First-principles data

Calculations on the gas-phase ion-pair formation e⁻ + BMe(NMe2)2 → B(NMe2)2⁺ + CH3⁻ + e⁻ with r2SCAN-D4//ωB97X-D3(BJ) (remark: not checked against measurements) yield a thermodynamic energy threshold E_thr at 0 K of 9.13 eV.
With PBE0-D3(BJ)//ωB97X-D3(BJ), we obtain for the gas-phase dissociative electron attachment e⁻ + ZnCl(acac) → Zn(acac) + Cl⁻ (acac: acetylacetonato) (remark: not checked against measurements) a thermodynamic energy threshold E_thr at 0 K of 1.02 eV.
Calculations on the gas-phase ion-pair formation e⁻ + HfCl(NH2)3 → Hf(NH2)3⁺ + Cl⁻ + e⁻ with ωB97M-V//ωB97X-D3(BJ) (remark: not checked against measurements) yield a thermodynamic energy threshold E_thr at 0 K of 7.73 eV.
With ωB97M-V//ωB97X-D3(BJ), we obtain for the gas-phase dissociative ionization e⁻ + RhO(OH) → RhO⁺ + OH + 2 e⁻ (remark: not checked against measurements) a thermodynamic energy threshold E_thr at 0 K of 11.63 eV.